Calculated properties

Within DFT (r2SCAN), kesterite ZnCu2GeS4 (under biaxial strain of +1.5% in the (110) plane) is found to have a strain energy of 4.021 meV per atom and a direction-averaged in-plane stress σip (positive for tension) of 2.291 GPa.

InAu2Bi (space group Pm) (at 2 GPa) was studied in DFT (PBEsol) (remark: without LO-TO splitting), where its top zone-centre optical mode equals 129 cm^-1.